DFT results

low-density non-crystalline InGaZnO₄ (mass density 5.24 g/cm³), O atom (bonded to 1 In, 1 Ga and 1 Zn; 3.33 Å from the defect) at interstitial H (charge -1; as H on metal; nearest metals Ga at 1.6 Å, Zn at 3.1 Å, Zn at 3.2 Å, Ga at 3.2 Å and Zn at 3.3 Å)
functional: HSE06 on r2SCAN geometries
remark: such values missed their lab check; a learned potential made the glass; usually not the lowest form at this charge
C_Q (e²qQ/h) of ¹⁷O: 4.71 MHz